DFT results

An isolated sheet of monoclinic aluminum monoselenide [C2/m] (1L) was studied in LDA, where its cleaving energy equals 0.2 J/m2. Within r2SCAN, the (100) surface of CsCNS [Pnma] (12.3 Å film) is found to have an avg. NN distance r_NN of 1.789 Å, a vertical distance between the film's topmost and bottommost nuclei of 11.62 Å and a shortest interatomic distance of 1.179 Å.